Simulation summary

ZrTeSe in P3m1 | r2SCAN+D4, for the best-conducting or the mean polarisation | photon energy at which transitions between bands give an ε2 of 1 for the best-conducting or the mean polarisation: 0.63 eV
AlPO$_{4}$ in Cc | r2SCAN+rVV10 | density: 2.24 g/cm³ | energy above competing phases: 23 meV/atom | cohesive energy: 5.98 eV/atom; vs measured: AlPO4 (trigonal, P3121): density 2.566 g/cm³ (293 K)
BaPbO$_{2}$ in C2/c | the Wannier-Mott model (on r2SCAN's masses and permittivity) | binding energy of the exciton by the Wannier-Mott model: 0.186 eV | radius of the exciton by the Wannier-Mott model: 7.4 Å
K$_{4}$S$_{3}$Cl$_{2}$ in Cmc2$_{1}$ | r2SCAN+rVV10 | density: 2.11 g/cm³ | energy above competing phases: 23 meV/atom
MgRhBi in F-43m | DFT-r2SCAN | formation energy: -0.3 eV/atom
Li$_{2}$MgIn$_{2}$ in P4/mbm | DFT-r2SCAN | width of the hyperbolic range of photon energy: 0.00 eV | chroma C*: 1 | lightness L*: 90 | redness a*: 0.00 | yellowness b*: 0.00 | least plasma energy over polarisations: 5.12 eV
PdPtZn$_{2}$ in P4/mmm | DFT-r2SCAN | volume: 14 Å³/atom
C$_{5}$H$_{4}$O$_{3}$N$_{4}$ in P1 | HSE06+D3 | theoretical least direct gap: 4.08 eV | density: 1.82 g/cm³ | energy above competing phases: 72 meV/atom
ScCuZnAl in F$\bar{4}$3m | DFT-PBEsol | phonon-limited resistivity at 300 K: 10 μΩ cm
In3I2Cl in Cmcm | r2SCAN+rVV10 | volume: 34 Å³/atom
CaSnTe$_{2}$ in P4/mmm | DFT-HSE06 | theoretical band gap: 0.5 eV
ZrIrSi in Pnma | DFT-r2SCAN | volume: 16 Å³/atom
ArCl$_{2}$ in Ibam | r2SCAN+D3 | density: 1.76 g/cm³ | energy above competing phases: 28 meV/atom
Li$_{5}$Al$_{3}$Si$_{2}$P$_{2}$ in P$\bar{4}$m2 | DFT-r2SCAN | mean electron effective mass: 0.30 m_e
Hg2SnF6 in I4/mmm | DFT-r2SCAN | volume: 15 Å³/atom
BaHfN$_{2}$ in P4/nmm | r2SCAN+rVV10 | holes' distance to the next band at their edge: 0.00 eV | electrons' least distance to the next band, among the states near their edge: 0.11 eV | holes' least distance to the next band, among the states near their edge: 0.00 eV